1. Ba3Al2As4 [#62], (011) face, Ba-terminated, with As beneath: r2SCAN+rVV10 half the trace of the surface stress tensor (tensile positive) 0.9 N/m
2. Eu2Cu(SO4)2(TeO3)2 [#2], (011) face, terminated by half a plane of O, with O, half a plane of S, O, half a plane of O and Eu beneath: r²SCAN m_loc of the uppermost Eu sites 6.00 Bohr magnetons, m_loc of the uppermost Cu sites 0.55 Bohr magnetons
3. Ba3Ti2O7 [#42], neutral vacancy on the O sublattice, site 4a at 0 0 0.51, O-rich: r²SCAN formation energy without structural relaxation 6.50 eV, total moment difference (final − initial) 0.0 Bohr magnetons
4. Zr0.5Mn0.5Pt3 [#221], randomly substituted solid solution: r²SCAN mean abs. μ_spin in Mn spheres 4.20 Bohr magnetons, mean abs. μ_spin in Pt spheres 0.12 Bohr magnetons